{"compound": "rhombohedral AuMg5Ga4", "space_group": "R-3m", "method": "DFT-r2SCAN", "computed bandgap energy [eV]": 0.00}
{"compound": "tetragonal Al2Zr2TeSe", "space_group": "P4mm", "method": "OFR2", "computed bandgap energy [eV]": 0.00}